DFT results

formula & space group & system & functional & remark & result \\
\hline
clean AlN(10-10) & - & band of the N-H stretch of weakly hydrogen-bonded NH2 bonded to Al and N (one mode per cell) at the reacting site after the step N2H4(g) → N2H3* + H* (at two bonded surface atoms (bare Al and bare N)), 1.2 nm² surface cell & DFT (PBEsol) & the product may have lower forms & harmonic frequency ω 3012 1/cm \\
silicon (Si) & - & substitutional Bi impurity next to a substitutional C impurity, charge -1, Cs but nearly C3v symmetry, local vibrational mode: the highest of 2 & PBEsol at r2SCAN's lattice & - & harmonic wavenumber for a supercell of 64 lattice sites with single-k-point sampling 764 1/cm \\
beta-Si3N4 & P63/m & Hf on Si's site next to Mg on Si's site, charge -2, C1 but nearly Cs symmetry, local vibrational mode: the 3rd highest of 4, mostly of atoms other than the defect's Mg & PBEsol at r2SCAN's lattice & may lie within the host's longitudinal optical band & harmonic frequency ω 1170 1/cm \\
HfO$_2$(001) (monoclinic, hydroxylated, 7.6 bridging OH/nm²) & - & band of the O-H stretch of weakly hydrogen-bonded OH bonded to two Hf (2 modes per cell) at the reacting site after the step O-H* + HfCl4 → O-HfCl3* + HCl, 1.1 nm² surface cell & r2SCAN+rVV10 & such values missed their lab check in r2SCAN+rVV10; the product may have lower forms & ω$_{harm}$ (intensity-weighted mean) 3742 1/cm; harmonic frequency with H replaced by D 2725 1/cm \\
HZO (HfZrO$_4$) & Pc & substitutional Sc impurity at the Hf site next to the H interstitial, polar orthorhombic phase, Hf and Zr in alternate (001) planes, charge 0, C1 symmetry, local vibrational mode: the 3rd highest of 3, a bend or wag of H across its bond to O & HSE06 at r2SCAN's lattice & may lie within the host's longitudinal optical band & harmonic frequency ω 812 1/cm \\
gaseous Al(SH)⁻ & - & doublet, anion of: (sulfanyl)aluminium & ωB97X-D3(BJ) & more diffuse functions might bind the anion more & harmonic wave number ν̃ of vibration 1 of 3 in order of increasing energy 364 1/cm; harmonic wave number ν̃ of vibration 2 of 3 in order of increasing energy 508 1/cm; harmonic wave number ν̃ of vibration 3 of 3 in order of increasing energy 2718 1/cm \\
α-cristobalite SiO2(101) with 4.9 single silanols per nm² & - & band of the symmetric C-H stretch of CH3 bonded to C (one mode per cell) at the reacting site after the step O-H* + Si(nPr)(OMe)3 → O-Si(nPr)(OMe)2* + MeOH, 1.6 nm² cell & rev-vdW-DF2 & such values missed their lab check in r2SCAN+rVV10; the product may have lower forms & harmonic frequency ω 2929 1/cm \\
IGZO (InGaZnO$_4$) & P2/m & H interstitial next to an O self-interstitial, Ga and Zn ordered in rows, charge +1, C1 symmetry, local vibrational mode: the 2nd highest of 4, a bend or wag of H across its bond to O & HSE06 at r2SCAN's lattice & - & harmonic frequency ω 1043 1/cm \\
2H-MoS2 & P63/mmc & F on S's site next to interstitial H, 2H polytype, at the measured lattice, charge 0, Cs symmetry, local vibrational mode: the highest of 3, mainly a stretch of Mo-H & RPBE & - & harmonic frequency ω 2029 1/cm \\
bare Ru(0001) surface & - & loss peak (mostly the antisymmetric C-H stretch of CH3 bonded to N) in the infrared difference spectrum (after less before, reacting groups only, field normal to the surface, 20 cm-1 line width) of the step NMe2* + H* → HNMe2 (earlier: HNMe2 dissociates at a bond to H), 1.0 nm² surface cell & r2SCAN+rVV10 & such values missed their lab check in r2SCAN+rVV10; the product may have lower forms & harmonic frequency ω 3036 1/cm \\
α-aluminum oxide & R$\bar{3}$c & substitutional C impurity at the O site next to the H interstitial, charge 0, C1 symmetry, local vibrational mode: the highest of 2, mainly a stretch of C-H & r2SCAN meta-GGA & - & harmonic frequency ω 3152 1/cm; harmonic vibrational frequency of the deuterated defect (H → D) 2309 1/cm; ω$_{harm}$ (¹²C → ¹³C at the defect's C) 3143 1/cm \\
cubic diamond (carbon) & - & H interstitial next to the H interstitial, charge 0, C3v symmetry, local vibrational mode: the highest of 3, shared by the defect's H and H & RPBE at r2SCAN's lattice & - & harmonic frequency ω 3765 1/cm \\
gaseous ZnClI⁺ & - & doublet, cation of: chloroiodozinc & ωB97X-D3(BJ) & - & harmonic wave number ν̃ of vibration 1 of 4 in order of increasing energy 62 1/cm; harmonic wave number ν̃ of vibration 2 of 4 in order of increasing energy 67 1/cm; harmonic wave number ν̃ of vibration 3 of 4 in order of increasing energy 184 1/cm; harmonic wave number ν̃ of vibration 4 of 4 in order of increasing energy 497 1/cm \\
gaseous WOF⁻ & - & triplet, anion of: fluorooxotungsten & ωB97X-D3(BJ) & a ground state's spin is unsure & harmonic wave number ν̃ of vibration 1 of 3 in order of increasing energy 64 1/cm; harmonic wave number ν̃ of vibration 2 of 3 in order of increasing energy 554 1/cm; harmonic wave number ν̃ of vibration 3 of 3 in order of increasing energy 988 1/cm \\
monoclinic zirconium dioxide & P2$_1$/c & substitutional Si impurity at the Zr site next to a substitutional Ti impurity at the Zr site, charge 0, C1 symmetry, local vibrational mode: the 2nd highest of 3, mainly a stretch of O-Si & RPBE at r2SCAN's lattice & its lab check passed, but had no case like this; the structure may be metastable in r2SCAN & harmonic frequency ω 854 1/cm \\
hydroxylated wurtzite ZnO(10$\bar{1}$0) surface with 3.0 terminal OH, 3.0 bridging OH and 3.0 adsorbed H$_2$O per nm² & - & band of the bend of OH bonded to three Zn (the higher in wavenumber of 2 such; 4 modes per cell), 1.3 nm² surface cell & DFT (PBEsol) & such values missed their lab check in r2SCAN+rVV10 & ω$_{harm}$ (intensity-weighted mean) 1122 1/cm \\
gallium(III) nitride (GaN) & - & substitutional P impurity at the N site next to the H interstitial, charge -1, Cs symmetry, local vibrational mode: the 3rd highest of 3 & HSE06 at r2SCAN's lattice & - & harmonic frequency ω 1222 1/cm \\
indium(III) phosphide (InP) & - & substitutional B impurity at the In site, charge 0, Td symmetry, local vibrational mode: the 2nd highest of 2, 3-fold degenerate, in a phonon gap & PBEsol at r2SCAN's lattice & its lab check passed, but had no case like this & harmonic wavenumber for a supercell of 64 lattice sites with single-k-point sampling 220 1/cm \\
4H-silicon carbide & - & substitutional B impurity at the Si site next to a C self-interstitial, 4H polytype, charge -1, Cs symmetry, local vibrational mode: the highest of 3, shared by the defect's B and C & r2SCAN meta-GGA & - & harmonic frequency ω 1309 1/cm; ω$_{harm}$ (¹²C → ¹³C at the defect's C) 1284 1/cm; harmonic wavenumber ν̃ after ¹¹B → ¹⁰B isotope substitution of the defect boron atom 1341 1/cm \\
diamond-cubic Ge & Fd-3m & O on Ge's site, at the measured lattice, charge 0, C2v symmetry, local vibrational mode: the 2nd highest of 2 & r2SCAN meta-GGA & a nearby empty level may soften the modes too much; less sure, as it changed much in a smaller cell & harmonic frequency ω 312 1/cm; ω$_{harm}$ (¹⁶O→¹⁸O at defect O) 306 1/cm \\
gaseous TeCl2 & - & name: tellurium dichloride & ωB97X-D3(BJ) & - & harmonic wave number ν̃ of vibration 1 of 3 in order of increasing energy 134 1/cm; harmonic wave number ν̃ of vibration 2 of 3 in order of increasing energy 391 1/cm; harmonic wave number ν̃ of vibration 3 of 3 in order of increasing energy 408 1/cm \\
c-indium(III) oxide & - & substitutional N impurity at the O site next to a substitutional Si impurity at the In site, charge 0, C1 symmetry, local vibrational mode: the 3rd highest of 7 found about its light atoms & RPBE at r2SCAN's lattice & its lab check passed, but had no case like this; the structure may be metastable in r2SCAN & harmonic frequency ω 693 1/cm \\
bixbyite yttria & - & substitutional Si impurity at the Y site, charge +1, C2 symmetry, local vibrational mode: the highest of 4 & HSE06 at r2SCAN's lattice & its lab check passed, but had no case like this & harmonic frequency ω 791 1/cm \\